Relaxed structures from a DFT study of Al on Au's site at the coherent twin boundary on (111) in Au (Fm-3m)

They can include metastable forms, forms that only their symmetry keeps from distorting, and reference structures, such as a clean host or a free molecule. Many lattices were held, and may come from another functional. Learned potentials proposed many of the starting structures, and made any amorphous part.

A periodic cell with the fault and a point defect at one site (1 Al and 167 Au atoms), relaxed in r2SCAN:
168
Lattice="8.7537 -5.054 0 0 10.108 0 0 0 33.4169" pbc="T T T"
Au 5.842 -3.373 2.369
Au 1.456 -0.84 2.371
Au 4.378 -0.842 2.355
Au 7.294 -0.842 2.355
Au 0 1.681 2.371
Au 2.912 1.681 2.369
Au 5.836 1.684 2.355
Au 1.459 4.212 2.355
Au 4.376 4.212 2.355
Au 7.298 4.214 2.371
Au 0 6.746 2.369
Au 2.918 6.738 2.355
Au 2.932 -1.693 4.733
Au 5.842 -1.688 4.743
Au 4.371 0.838 4.743
Au 7.294 0.849 4.743
Au 0 3.386 4.733
Au 2.912 3.366 4.743
Au 5.822 3.361 4.733
Au 1.46 5.903 4.743
Au 4.383 5.892 4.743
Au 7.321 -4.227 4.793
Au 1.432 0.827 4.793
Au 0 8.454 4.793
Au 7.328 -2.567 7.132
Au 4.384 -2.531 7.132
Al 0 0 7.132
Au 2.866 -0.009 7.132
Au 5.836 0 7.132
Au 1.426 2.486 7.132
Au 4.37 2.523 7.132
Au 7.313 2.576 7.132
Au 5.888 5.045 7.132
Au 0 5.062 7.132
Au 2.918 5.054 7.132
Au 1.44 7.63 7.132
Au 7.321 -4.227 9.471
Au 2.932 -1.693 9.531
Au 5.842 -1.688 9.52
Au 1.432 0.827 9.471
Au 4.371 0.838 9.52
Au 7.294 0.849 9.52
Au 0 3.386 9.531
Au 2.912 3.366 9.52
Au 5.822 3.361 9.531
Au 1.46 5.903 9.52
Au 4.383 5.892 9.52
Au 0 8.454 9.471
Au 5.842 -3.373 11.895
Au 1.456 -0.84 11.893
Au 4.378 -0.842 11.909
Au 7.294 -0.842 11.909
Au 0 1.681 11.893
Au 2.912 1.681 11.895
Au 5.836 1.684 11.909
Au 1.459 4.212 11.909
Au 4.376 4.212 11.909
Au 7.298 4.214 11.893
Au 0 6.746 11.895
Au 2.918 6.738 11.909
Au 4.378 -2.528 14.29
Au 7.296 -2.529 14.286
Au 0 0 14.286
Au 2.916 0 14.286
Au 5.836 0 14.291
Au 1.458 2.525 14.286
Au 4.376 2.526 14.29
Au 7.296 2.529 14.286
Au 0 5.055 14.29
Au 2.918 5.054 14.291
Au 5.838 5.054 14.286
Au 1.458 7.583 14.286
Au 7.295 -4.212 16.673
Au 2.917 -1.684 16.673
Au 5.837 -1.685 16.673
Au 1.459 0.842 16.673
Au 4.376 0.842 16.673
Au 7.295 0.843 16.673
Au 0 3.369 16.673
Au 2.917 3.369 16.673
Au 5.836 3.37 16.673
Au 1.459 5.897 16.673
Au 4.378 5.896 16.673
Au 0 8.424 16.673
Au 5.836 -3.369 19.059
Au 1.459 -0.842 19.059
Au 4.377 -0.842 19.058
Au 7.295 -0.842 19.058
Au 0 1.685 19.059
Au 2.918 1.685 19.059
Au 5.836 1.685 19.058
Au 1.459 4.212 19.058
Au 4.377 4.212 19.058
Au 7.295 4.212 19.059
Au 0 6.738 19.059
Au 2.918 6.739 19.058
Au 4.377 -2.527 21.444
Au 7.295 -2.527 21.443
Au 0 0 21.445
Au 2.918 0 21.443
Au 5.836 0 21.444
Au 1.459 2.527 21.443
Au 4.377 2.527 21.444
Au 7.295 2.527 21.443
Au 0 5.054 21.444
Au 2.918 5.054 21.444
Au 5.836 5.054 21.443
Au 1.459 7.581 21.443
Au 7.294 -4.211 23.84
Au 2.917 -1.684 23.84
Au 5.836 -1.685 23.84
Au 1.46 0.843 23.84
Au 4.377 0.842 23.84
Au 7.294 0.843 23.84
Au 0 3.368 23.84
Au 2.917 3.369 23.84
Au 5.837 3.37 23.84
Au 1.459 5.897 23.84
Au 4.377 5.896 23.84
Au 0 8.422 23.84
Au 4.377 -2.527 26.237
Au 7.295 -2.527 26.237
Au 0 0 26.236
Au 2.918 0 26.237
Au 5.836 0 26.237
Au 1.459 2.527 26.237
Au 4.377 2.527 26.237
Au 7.295 2.527 26.237
Au 0 5.054 26.237
Au 2.918 5.054 26.237
Au 5.836 5.054 26.237
Au 1.459 7.581 26.237
Au 5.836 -3.369 28.622
Au 1.459 -0.842 28.622
Au 4.377 -0.842 28.623
Au 7.295 -0.842 28.623
Au 0 1.685 28.622
Au 2.918 1.685 28.622
Au 5.836 1.685 28.623
Au 1.459 4.212 28.623
Au 4.377 4.212 28.623
Au 7.295 4.212 28.622
Au 0 6.738 28.622
Au 2.918 6.739 28.623
Au 7.295 -4.212 31.008
Au 2.917 -1.684 31.008
Au 5.837 -1.685 31.008
Au 1.459 0.842 31.008
Au 4.376 0.842 31.008
Au 7.295 0.843 31.008
Au 0 3.369 31.008
Au 2.917 3.369 31.008
Au 5.836 3.37 31.008
Au 1.459 5.897 31.008
Au 4.378 5.896 31.008
Au 0 8.424 31.008
Au 4.378 -2.528 33.391
Au 7.296 -2.529 33.395
Au 0 0 33.395
Au 2.916 0 33.395
Au 5.836 0 33.389
Au 1.458 2.525 33.395
Au 4.376 2.526 33.391
Au 7.296 2.529 33.395
Au 0 5.055 33.391
Au 2.918 5.054 33.389
Au 5.838 5.054 33.395
Au 1.458 7.583 33.395

A periodic cell with the fault and a point defect at one site (1 Al and 167 Au atoms), relaxed in r2SCAN:
168
Lattice="8.7537 -5.054 0 0 10.108 0 0 0 33.4169" pbc="T T T"
Au 4.394 -0.852 2.343
Au 1.459 4.232 2.343
Au 7.277 4.202 2.343
Au 5.845 -3.375 2.363
Au 1.459 -0.811 2.403
Au 7.304 -0.847 2.363
Au 0.027 1.669 2.403
Au 2.891 1.669 2.403
Au 5.827 1.679 2.363
Au 4.367 4.207 2.363
Au -0.001 6.749 2.363
Au 2.919 6.749 2.363
Au 7.346 -4.212 4.738
Au 5.837 -1.685 4.737
Au 2.893 -1.641 4.738
Al 1.459 0.842 4.747
Au 4.326 0.842 4.738
Au 7.295 0.842 4.734
Au 0.026 3.325 4.738
Au 2.892 3.325 4.738
Au 5.835 3.369 4.737
Au 1.459 5.897 4.737
Au 4.377 5.896 4.734
Au 0.025 8.467 4.738
Au 4.368 -2.523 7.12
Au 7.278 -2.517 7.145
Au 0.025 0.015 7.083
Au 2.893 0.015 7.083
Au 5.828 0.005 7.12
Au 1.459 2.498 7.083
Au 4.393 2.537 7.145
Au 7.303 2.531 7.12
Au -0.001 5.045 7.12
Au 2.919 5.045 7.12
Au 5.843 5.059 7.12
Au 1.459 7.562 7.145
Au 7.299 -4.215 9.515
Au 2.919 -1.679 9.515
Au 5.832 -1.682 9.526
Au 1.459 0.842 9.514
Au 4.373 0.839 9.515
Au 7.295 0.842 9.518
Au 0.005 3.367 9.515
Au 2.913 3.367 9.515
Au 5.84 3.372 9.526
Au 1.459 5.891 9.526
Au 4.377 5.896 9.518
Au -0.001 8.429 9.515
Au 5.836 -3.369 11.904
Au 1.459 -0.842 11.903
Au 4.374 -0.841 11.905
Au 7.295 -0.842 11.904
Au 0 1.685 11.903
Au 2.918 1.685 11.903
Au 5.836 1.685 11.904
Au 1.459 4.209 11.905
Au 4.377 4.212 11.904
Au 7.297 4.213 11.905
Au 0 6.738 11.904
Au 2.918 6.738 11.904
Au 4.376 -2.527 14.289
Au 7.295 -2.527 14.288
Au 0 0 14.29
Au 2.917 0 14.29
Au 5.835 0 14.289
Au 1.459 2.526 14.29
Au 4.376 2.527 14.288
Au 7.295 2.527 14.289
Au 0 5.053 14.289
Au 2.918 5.053 14.289
Au 5.836 5.054 14.289
Au 1.459 7.582 14.288
Au 7.295 -4.212 16.675
Au 2.918 -1.685 16.675
Au 5.836 -1.685 16.673
Au 1.459 0.842 16.676
Au 4.377 0.842 16.675
Au 7.295 0.842 16.673
Au 0 3.37 16.675
Au 2.918 3.37 16.675
Au 5.836 3.369 16.673
Au 1.459 5.897 16.673
Au 4.377 5.896 16.673
Au 0 8.423 16.675
Au 5.836 -3.369 19.059
Au 1.459 -0.842 19.061
Au 4.377 -0.842 19.06
Au 7.294 -0.842 19.059
Au 0 1.685 19.061
Au 2.918 1.685 19.061
Au 5.836 1.685 19.059
Au 1.459 4.212 19.06
Au 4.377 4.212 19.059
Au 7.295 4.212 19.06
Au 0 6.738 19.059
Au 2.918 6.738 19.059
Au 4.376 -2.527 21.445
Au 7.294 -2.527 21.445
Au -0.001 0 21.446
Au 2.919 0 21.446
Au 5.836 0.001 21.445
Au 1.459 2.528 21.446
Au 4.377 2.527 21.445
Au 7.295 2.527 21.445
Au -0.001 5.054 21.445
Au 2.919 5.054 21.445
Au 5.836 5.055 21.445
Au 1.459 7.58 21.445
Au 7.295 -4.212 23.842
Au 2.918 -1.685 23.842
Au 5.836 -1.685 23.842
Au 1.459 0.842 23.839
Au 4.377 0.842 23.842
Au 7.295 0.842 23.842
Au 0 3.37 23.842
Au 2.918 3.37 23.842
Au 5.836 3.369 23.842
Au 1.459 5.897 23.842
Au 4.377 5.896 23.842
Au 0 8.423 23.842
Au 4.377 -2.527 26.239
Au 7.295 -2.527 26.238
Au 0.001 0 26.238
Au 2.917 0 26.238
Au 5.836 0 26.239
Au 1.459 2.526 26.238
Au 4.377 2.527 26.238
Au 7.295 2.527 26.239
Au 0 5.054 26.239
Au 2.918 5.054 26.239
Au 5.836 5.054 26.239
Au 1.459 7.581 26.238
Au 5.837 -3.369 28.624
Au 1.459 -0.843 28.625
Au 4.376 -0.842 28.623
Au 7.295 -0.843 28.624
Au 0 1.685 28.625
Au 2.918 1.685 28.625
Au 5.835 1.685 28.624
Au 1.459 4.211 28.623
Au 4.376 4.211 28.624
Au 7.296 4.212 28.623
Au 0 6.74 28.624
Au 2.917 6.74 28.624
Au 7.296 -4.212 31.011
Au 2.917 -1.684 31.011
Au 5.836 -1.685 31.008
Au 1.459 0.842 31.009
Au 4.376 0.842 31.011
Au 7.295 0.842 31.004
Au 0.001 3.368 31.011
Au 2.917 3.368 31.011
Au 5.835 3.369 31.008
Au 1.459 5.897 31.008
Au 4.377 5.896 31.004
Au 0.001 8.424 31.011
Au 7.301 -2.531 33.402
Au 0.003 0.002 33.402
Au 2.914 0.002 33.402
Au 5.838 0.001 33.388
Au 8.752 0.002 33.388
Au 1.459 2.523 33.402
Au 4.37 2.523 33.402
Au 7.294 2.525 33.388
Au 2.92 5.056 33.388
Au 5.834 5.055 33.388
Au 1.459 7.588 33.402
Au 4.377 7.579 33.388

A periodic cell with the fault and a point defect at one site (1 Al and 167 Au atoms), relaxed in r2SCAN:
168
Lattice="8.7537 -5.054 0 0 10.108 0 0 0 33.4169" pbc="T T T"
Au 2.918 0.031 0.017
Au 1.486 2.512 0.017
Au 4.35 2.512 0.017
Au 5.836 -3.369 2.353
Au 1.484 -0.799 2.354
Au 4.352 -0.799 2.354
Au 7.295 -0.843 2.353
Au 0.05 1.685 2.354
Al 2.918 1.685 2.356
Au 5.786 1.685 2.354
Au 1.484 4.168 2.354
Au 4.352 4.168 2.354
Au 7.294 4.211 2.353
Au 0 6.739 2.353
Au 2.918 6.739 2.353
Au 7.303 -4.206 4.726
Au 5.827 -1.68 4.726
Au 8.736 -1.674 4.749
Au 7.287 0.848 4.726
Au 1.485 0.857 4.691
Au 4.351 0.857 4.691
Au 2.918 3.339 4.691
Au 5.854 3.38 4.749
Au 1.458 5.886 4.726
Au 4.378 5.886 4.726
Au 0.009 8.428 4.726
Au 2.918 8.403 4.749
Au 4.38 -2.528 7.13
Au 7.293 -2.529 7.13
Au 0.004 0.002 7.117
Au 2.918 0.004 7.118
Au 5.832 0.002 7.117
Au 1.463 2.525 7.118
Au 4.373 2.525 7.118
Au 7.297 2.525 7.13
Au 2.918 5.049 7.117
Au 0.001 5.057 7.13
Au 5.835 5.057 7.13
Au 1.456 7.58 7.13
Au 7.296 -4.212 9.522
Au 2.918 -1.683 9.52
Au 5.835 -1.684 9.522
Au 1.459 0.842 9.519
Au 4.377 0.842 9.519
Au 7.294 0.842 9.522
Au 0.001 3.369 9.52
Au 2.918 3.369 9.519
Au 5.835 3.369 9.52
Au 1.459 5.895 9.522
Au 4.376 5.895 9.522
Au 0.001 8.424 9.522
Au 5.836 -3.369 11.907
Au 1.459 -0.842 11.906
Au 4.377 -0.842 11.906
Au 7.295 -0.842 11.904
Au 0.001 1.685 11.906
Au 2.918 1.685 11.906
Au 5.835 1.685 11.906
Au 1.459 4.211 11.906
Au 4.376 4.211 11.906
Au 7.295 4.212 11.904
Au 0 6.739 11.907
Au 2.918 6.739 11.904
Au 4.377 -2.527 14.29
Au 7.295 -2.527 14.29
Au 0 0 14.291
Au 2.918 0 14.292
Au 5.835 0 14.291
Au 1.459 2.527 14.292
Au 4.377 2.527 14.292
Au 7.294 2.527 14.29
Au 0 5.054 14.29
Au 2.918 5.053 14.291
Au 5.836 5.054 14.29
Au 1.459 7.581 14.29
Au 7.295 -4.211 16.676
Au 2.918 -1.685 16.676
Au 5.835 -1.685 16.676
Au 1.459 0.842 16.678
Au 4.377 0.842 16.678
Au 7.295 0.843 16.676
Au -0.001 3.37 16.676
Au 2.918 3.369 16.678
Au 5.837 3.37 16.676
Au 1.459 5.896 16.676
Au 4.377 5.896 16.676
Au 0.001 8.423 16.676
Au 5.836 -3.369 19.062
Au 1.459 -0.843 19.062
Au 4.377 -0.843 19.062
Au 7.295 -0.842 19.062
Au -0.001 1.685 19.062
Au 2.918 1.685 19.062
Au 5.836 1.685 19.062
Au 1.459 4.212 19.062
Au 4.377 4.212 19.062
Au 7.295 4.212 19.062
Au 0 6.739 19.062
Au 2.918 6.738 19.062
Au 4.377 -2.527 21.447
Au 7.295 -2.527 21.447
Au 0 0 21.447
Au 2.918 0 21.446
Au 5.836 0 21.447
Au 1.459 2.527 21.446
Au 4.377 2.527 21.446
Au 7.295 2.527 21.447
Au 0 5.054 21.447
Au 2.918 5.054 21.447
Au 5.836 5.054 21.447
Au 1.459 7.581 21.447
Au 7.295 -4.211 23.844
Au 2.918 -1.684 23.843
Au 5.836 -1.685 23.844
Au 1.46 0.843 23.842
Au 4.376 0.843 23.842
Au 7.295 0.843 23.844
Au 0 3.369 23.843
Au 2.918 3.369 23.842
Au 5.836 3.369 23.843
Au 1.459 5.896 23.844
Au 4.377 5.896 23.844
Au 0 8.423 23.844
Au 4.376 -2.526 26.24
Au 7.296 -2.527 26.24
Au 0.001 0.001 26.239
Au 2.918 0 26.24
Au 5.835 0.001 26.239
Au 1.459 2.527 26.24
Au 4.377 2.527 26.24
Au 7.294 2.527 26.24
Au 0.001 5.053 26.24
Au 2.918 5.053 26.239
Au 5.835 5.053 26.24
Au 1.459 7.582 26.24
Au 5.836 -3.369 28.62
Au 1.46 -0.841 28.627
Au 4.376 -0.841 28.627
Au 7.295 -0.842 28.623
Au 0.001 1.685 28.627
Au 2.918 1.685 28.624
Au 5.835 1.685 28.627
Au 1.459 4.211 28.627
Au 4.376 4.211 28.627
Au 7.295 4.211 28.623
Au 0 6.739 28.62
Au 2.918 6.739 28.623
Au 7.292 -4.211 31.004
Au 2.918 -1.678 31.017
Au 5.836 -1.687 31.004
Au 1.462 0.844 31.017
Au 4.373 0.844 31.017
Au 7.297 0.843 31.004
Au 0.006 3.366 31.017
Au 2.918 3.365 31.017
Au 5.83 3.366 31.017
Au 1.457 5.898 31.004
Au 4.379 5.898 31.004
Au -0.001 8.421 31.004
Au 4.378 -2.516 33.396
Au 7.304 -2.533 33.396
Au 5.854 -0.01 33.375
Au 7.286 2.521 33.396
Au 0.01 5.049 33.396
Au 5.826 5.049 33.396
Au 8.736 5.043 33.375
Au 2.918 5.075 33.375
Au 1.458 7.592 33.396

A periodic cell with the fault and a point defect at one site (1 Al and 167 Au atoms), relaxed in r2SCAN:
168
Lattice="8.7537 -5.054 0 0 10.108 0 0 0 33.4169" pbc="T T T"
Au 7.294 -0.853 2.344
Au 1.432 -0.827 2.306
Au 4.368 -0.836 2.344
Au 0 1.654 2.306
Au 5.845 1.689 2.344
Au 1.46 4.201 2.344
Au 4.385 4.218 2.344
Au 7.321 4.227 2.306
Au 2.908 6.743 2.344
Au 5.818 -3.359 2.364
Au 2.936 1.695 2.364
Au 0 6.718 2.364
Au 7.298 -4.214 4.723
Au 2.912 -1.681 4.722
Au 5.835 -1.682 4.735
Au 1.456 0.84 4.723
Au 4.379 0.842 4.735
Au 7.293 0.841 4.735
Au 0 3.362 4.722
Au 2.918 3.372 4.735
Au 5.842 3.373 4.722
Au 1.461 5.895 4.735
Au 4.375 5.896 4.735
Au 0 8.427 4.723
Au 4.377 -2.527 7.127
Au 7.296 -2.528 7.123
Au 0 0 7.127
Au 2.917 0 7.123
Au 5.836 0 7.13
Au 1.458 2.526 7.123
Au 4.376 2.527 7.127
Au 7.295 2.528 7.123
Au 0 5.054 7.127
Au 2.918 5.054 7.13
Au 5.837 5.054 7.123
Au 1.459 7.582 7.123
Au 7.295 -4.212 9.522
Au 2.917 -1.684 9.52
Au 5.837 -1.685 9.522
Au 1.459 0.842 9.522
Au 4.376 0.842 9.522
Au 7.295 0.843 9.522
Au 0 3.369 9.52
Au 2.917 3.369 9.522
Au 5.836 3.37 9.52
Au 1.459 5.897 9.522
Au 4.378 5.896 9.522
Au 0 8.423 9.522
Au 5.836 -3.369 11.907
Au 1.459 -0.842 11.908
Au 4.377 -0.842 11.906
Au 7.295 -0.843 11.906
Au 0 1.685 11.908
Au 2.918 1.685 11.907
Au 5.836 1.685 11.906
Au 1.459 4.211 11.906
Au 4.377 4.212 11.906
Au 7.295 4.212 11.908
Au 0 6.739 11.907
Au 2.918 6.739 11.906
Au 4.377 -2.527 14.293
Au 7.294 -2.527 14.293
Au 0 0 14.294
Au 2.918 0 14.293
Au 5.836 0 14.292
Au 1.459 2.527 14.293
Au 4.377 2.527 14.293
Au 7.295 2.527 14.293
Au 0 5.054 14.293
Au 2.918 5.054 14.292
Au 5.835 5.054 14.293
Au 1.459 7.581 14.293
Au 7.294 -4.211 16.678
Au 2.918 -1.685 16.678
Au 5.836 -1.684 16.678
Au 1.459 0.843 16.678
Au 4.377 0.842 16.678
Au 7.294 0.843 16.678
Au 0 3.369 16.678
Au 2.918 3.37 16.678
Au 5.836 3.369 16.678
Au 1.459 5.896 16.678
Au 4.377 5.896 16.678
Au 0 8.423 16.678
Au 5.835 -3.369 19.063
Au 1.459 -0.842 19.063
Au 4.377 -0.842 19.064
Au 7.295 -0.842 19.064
Au 0 1.684 19.063
Au 2.919 1.685 19.063
Au 5.836 1.685 19.064
Au 1.459 4.212 19.064
Au 4.377 4.212 19.064
Au 7.295 4.212 19.063
Au 0 6.738 19.063
Au 2.918 6.739 19.064
Au 4.377 -2.527 21.449
Au 7.295 -2.527 21.448
Au 0 0 21.449
Au 2.918 0 21.448
Au 1.459 2.527 21.448
Au 4.377 2.527 21.449
Au 7.295 2.527 21.448
Au 0 5.054 21.449
Au 5.836 5.054 21.448
Au 1.459 7.581 21.448
Au 5.836 0 21.451
Au 2.918 5.054 21.451
Au 7.295 -4.212 23.845
Au 2.917 -1.684 23.844
Au 5.837 -1.686 23.846
Au 1.459 0.842 23.845
Au 4.376 0.842 23.846
Au 7.295 0.844 23.846
Au 0 3.368 23.844
Au 2.917 3.368 23.846
Au 5.837 3.37 23.844
Au 1.459 5.898 23.846
Au 4.378 5.896 23.846
Au 0 8.423 23.845
Au 4.377 -2.527 26.24
Au 7.295 -2.528 26.243
Au 0 0 26.241
Au 2.917 0 26.243
Au 5.836 0 26.237
Au 1.459 2.526 26.243
Au 4.377 2.527 26.24
Au 7.296 2.528 26.243
Au 0 5.054 26.24
Au 2.918 5.054 26.237
Au 5.837 5.054 26.243
Au 1.458 7.582 26.243
Au 5.842 -3.373 28.633
Au 1.456 -0.84 28.632
Au 4.379 -0.842 28.621
Au 7.293 -0.841 28.621
Au 0 1.681 28.632
Au 2.912 1.681 28.633
Au 5.835 1.682 28.621
Au 1.461 4.213 28.621
Au 4.374 4.212 28.621
Au 7.298 4.214 28.632
Au 0 6.746 28.633
Au 2.918 6.736 28.621
Au 7.322 -4.227 31.05
Au 2.935 -1.695 30.992
Au 5.845 -1.689 31.013
Au 1.432 0.827 31.05
Au 4.368 0.836 31.013
Au 7.294 0.853 31.013
Au 0 3.39 30.992
Au 2.909 3.365 31.013
Au 5.818 3.359 30.992
Au 1.46 5.907 31.013
Au 4.385 5.89 31.013
Au 0 8.454 31.05
Au 7.32 -2.571 33.386
Au 4.377 -2.527 33.386
Al 0 0 33.387
Au 2.867 0 33.386
Au 5.836 0 33.387
Au 1.434 2.483 33.386
Au 4.377 2.527 33.386
Au 7.32 2.571 33.386
Au 0 5.054 33.386
Au 2.918 5.054 33.387
Au 5.886 5.054 33.386
Au 1.434 7.625 33.386
